Al3Er (R-3m); r2SCAN; compression modulus 84 GPa
cubic AlLiK2F6; r2SCAN; compression modulus 58 GPa